ωB97M-V/SMD//B3LYP-D4 run on HF-mediated Si–N bond breaking with H₃O⁺ participation in the SiF₃-NHSi(NH₂)₃ cluster model of SiN_x in aqueous media, extra explicit H2O: 3, etchant: 1 mol/L, preassociated, mechanism: associative (remark: this method missed its lab check; in ωB97M-V/SMD it lies below a neighboring minimum, so is no barrier from that side) finished: ΔG_TS4 relative to the sum of the isolated reactants (H transfer, T = 25 °C) = -91.7 kJ/mol
ωB97M-V/C-PCM//B3LYP-D4 run on ethylenediamine-assisted Si–O hydrolysis step in the aqueous etching of SiO₂ (modeled by the Si(OSiH₃)₃-OH cluster), explicit solvation by 3 further H2O, 1 mol dm⁻³ etchant, by an associative mechanism (remark: this method missed its lab check) finished: Gibbs energy ΔG of the fourth TS (silicon–oxygen bond cleavage and hydrogen transfer) relative to the separate reactants at 25 °C = 40.1 kJ/mol, Gibbs free energy change from the separated reactants to the product complex at 25 °C = 7.3 kJ/mol
r2SCAN-D4/SMD//B3LYP-D4 run on Si-N bond breaking in silicon oxynitride (modeled by the cluster Si(OSiH₃)₃-NHSiH₃) by H2O with assistance from NH₃ in aqueous solution, explicit solvation by 3 further H2O, 1 mol dm⁻³ etchant, by an associative mechanism (remark: this method missed its lab check) finished: free energy of the Si–N bond-breaking transition state TS4 relative to the isolated reactants at 25 °C = 26.7 kJ/mol, Gibbs free energy change from the separated reactants to the product complex at 25 °C = -14.3 kJ/mol
ωB97M-V/SMD//B3LYP-D4 run on reaction of aqueous HF plus H₃O⁺ that breaks the Ge–N bond in a GeF₃-NHGe(OH)₃ cluster representing the oxidized surface of germanium nitride, extra explicit H2O: 3, etchant: 1 mol/L, preassociated, mechanism: associative (remark: this method missed its lab check; no saddle was found, so a constrained structure stands in for it) finished: free energy of the Ge–N bond-breaking transition state TS4 relative to the isolated reactants at 25 °C = -14.3 kJ/mol